First-principles data

Within r2SCAN meta-GGA, a Zn atom (bonded to 2 O and 2 H; to 3 O without the defect; 1.61 Å from the defect) at an O vacancy holding two H (charge 0; as two H on metals; the missing O was bonded to 3 Zn; nearest metals Zn at 1.6 Å, Zn at 2.1 Å, Zn at 2.3 Å, Zn at 3.1 Å and In at 3.7 Å) in amorphous phase of InGaZnO4 (270 K/ps quench) (remark: not checked against measurements; a learned potential made the glass; with the core hole its sign may differ) is found to have a Zn 1s binding energy shift without final-state effects, relative to the Zn average in the defect-free film of 1.05 eV and a defect-induced initial-state shift in the Zn 1s binding energy of the same atom of 0.46 eV.